[DFT (PBE)] HfZr₃O₈ [Pmm2, #25], ε_biax = +3% in the (010) plane: volume = 11.9 Å³/atom
[SevenNet-l3i5 (machine-learned potential)] Cu₂SnO₄ [I4̄2m, #121] (remark: doubtful: it relaxed to a cell whose proportions differ from the given one's by over 8%): volume = 13.4 Å³/atom
[SCAN] HfV₃O₈ [C2/m, #12]: near-Fermi-level density of states (DOS, window half-width ≈ 0.4 eV) = 0.345 states/eV per atom, spin polarization near E_F = 99.68 %, largest on-site spin moment = 1.120 Bohr magnetons
[LDA (VWN)] CuNi [P-6m2]: average electron speed at the Fermi level = 3.491 10⁵ m/s
[DFT-LDA] Al₂NP [P3m1, #156], +1% (0001) biaxial strain, out-of-plane dimension fixed: lowest zone-centre optic mode frequency (negative when imaginary) = 149.3 cm-1
[PBE+D3(BJ)] TlSbO₂ [P4mm, #99], ε_biax = -1.5% in the (001) plane: volume = 18.4 Å³/atom
[HSE06@PBE] H2CdO2 [P-3m1], -1.5% uniaxial strain along [0001], other dimensions held: calculated minimum direct energy gap = 3.678 eV
[DFT (PBEsol)] siderite (FeCO3) [R-3c]: near-Fermi-level density of states (DOS, window half-width ≈ 0.2 eV) = 0.900 states/eV per atom, spin polarization near E_F = -100 %, largest on-site spin moment = 3.587 Bohr magnetons; vs measured: ordered moment 5 μB (calcite type, for Fe, neutron diffraction)
[HSE06@PBE] α-trigermanium tetranitride, P = 4 GPa: calculated energy band gap = 3.93 eV
[r²SCAN+rVV10] ZnSnO2 [P4mm] (remark: doubtful): harmonic average of the effective mass of holes over crystal directions = 1.438 m0
[DFT-LDA] BaCdPF [P4/nmm], +1.5% biaxial strain in the (001) plane (remark: doubtful): average high-frequency dielectric constant = 7.817, long-wavelength refractive index n_∞ averaged over polarisation directions = 2.796
[r2SCAN meta-GGA] NaBa₃N [P6₃/mmc, #194], [0001], [11̄00] shear strain component = +1.5%: near-Fermi-level density of states (DOS, window half-width ≈ 0.2 eV) = 0.673 states/eV per atom, E_strained − E_unstrained = 0.018 meV atom⁻¹, shear stress = 0.018 GPa